DFT results

Calculations on fcc Cu Σ5(310)[001] STGB (Sc on a host site at the boundary) (coverage of 1 Sc per 0.20 nm² of grain boundary, loaded in tension perpendicular to the boundary at 0 K without Poisson contraction, 40-site bicrystal supercell with a smallest lateral dimension of 3.6 Å and boundaries separated by 12 Å, strain referenced to the pristine bicrystal's length) with DFT (r2SCAN) yield a Cu–Cu distance across the most strained bond at the point of maximum stress of 3.70 Å, a largest pore radius at the highest stress, measured to nuclear positions of 2.1 Å and a largest in-plane relative displacement of adjacent atoms at the maximum stress of 0.4 Å.